Computed values

With r2SCAN+U, we obtain for CrTiMoO6 (space group P21/c) a B0 of 214 GPa.

Calculations on V4MnFe3 (221) (space group P-4m2) with r2SCAN meta-GGA yield a γ_surf of 2.58 J/m2.

With r2SCAN+rVV10, we obtain for NiCoMnMo4B7N7SeS7Cl6 (space group P-3) an elastic shear modulus of 32 GPa and a modulus of elasticity in tension of 81 GPa.

Calculations on ZrMoO5 (space group P212121) with r2SCAN+rVV10 yield a magnetic moment of 0.00 Bohr magnetons per atom.